Calculated properties

formula & system & method & remark & electrostatic potential offset of the upper vacuum from the lower vacuum [V] \\
\hline
single sheet of AlSe in the GaSe structure type on a polar single sheet of Ga2Se3 in the α-In2Se3 structure type & 1×1 on 1×1 supercells, polar layer strained to fit, its dipole pointing away from the GaSe-type AlSe on its sixfold side & rev-vdW-DF2 & not checked against measurements & -1.000 \\
H-MoTe2 monolayer on polar monolayer Ga2Te3 with the α-In2Se3 structure & 2×2 on √3×√3 cells, rotated by 30°, the polar layer strained to fit, the polar layer's dipole away from H-MoTe2, which lies on its sixfold side & HSE06-D3(BJ) on r2SCAN+rVV10 geometries & not checked against measurements & -0.836 \\
single sheet of InS in the GaSe structure type on a polar single sheet of Ga2Se3 in the α-In2Se3 structure type & 1×1 on 1×1 supercells, polar layer strained to fit, its dipole pointing away from the GaSe-type InS on its sixfold side & rev-vdW-DF2 & not checked against measurements & -1.012 \\
PtSe2/Al2Se3 heterobilayer with polar α-In2Se3-type Al2Se3 & 1×1-on-1×1 interface, polar layer strained to the common lattice, its dipole oriented away from the PtSe2 adjoining its hexacoordinate side & rev-vdW-DF2 & not checked against measurements & -1.950 \\